When a BiAuBaSe3(010) slab in No. 11 (8.5 Å thick) is calculated with WC (remark: doubtful: it includes the strain energy of another functional's geometry), the specific surface energy is 0.52 J m⁻².
When a dinickel silicide(10-10) slab in No. 189 (16.6 Å thick) is calculated with MACE-MPA-0 (machine-learned potential), the specific surface energy is 2.28 J m⁻².
We ran r2SCAN+SOC on a ZnLaAsN(11-20) slab in No. 160 (7.9 Å thick) (remark: doubtful: it includes the strain energy of another functional's geometry) and found that its specific surface energy is 0.80 J m⁻².
When the (11-20) surface of SrCu2Se2 in P-3m1 (6.2 Å film) is calculated with hybrid DFT (HSE06), the specific surface energy is 0.41 J m⁻².
We ran DFT (r2SCAN) on the (001) surface of ZrTaO4 in P21/c (5.3 Å film) and found that its specific surface energy is 1.30 J m⁻².
We ran vdW-DF-cx on the (100) surface of CaPd2GaGe in P4/nmm (8.3 Å film) (remark: doubtful: it includes the strain energy of another functional's geometry) and found that its specific surface energy is 1.27 J m⁻².
When a RuTaSi(010) slab in No. 11 (5.6 Å thick) is calculated with hybrid DFT (HSE06) (remark: doubtful: it includes the strain energy of another functional's geometry), the specific surface energy is 3.04 J m⁻².
When a lead monoxide(100) slab in No. 19 (7.9 Å thick) is calculated with hybrid DFT (HSE06), the specific surface energy is 0.22 J m⁻².
We ran DFT-PBEsol on a Rh3YP(100) slab in No. 107 (3.9 Å thick) and found that its specific surface energy is 1.86 J m⁻².
We ran r2SCAN+SOC on the (100) surface of HfPdCu in I4mm (8.4 Å film) (remark: doubtful: it includes the strain energy of another functional's geometry) and found that its specific surface energy is 2.38 J m⁻².
When the (001) surface of TiPt in Pnma (10.9 Å film) is calculated with rMS-RPBEl (remark: doubtful: it includes the strain energy of another functional's geometry), the specific surface energy is 2.10 J m⁻².
When an ordered In0.4Al0.6P0.6Sb0.4(11-20) slab in No. 160 (4.2 Å thick) is calculated with r2SCAN+D4 (remark: doubtful: it includes the strain energy of another functional's geometry), the specific surface energy is 0.55 J m⁻².